First-principles data

We ran r2SCAN on Mg<sub>2</sub>AgO<sub>6</sub>Br [R3] (remark: doubtful: two programs disagree under PBEsol) and found that its heat of formation is -0.92 eV atom⁻¹.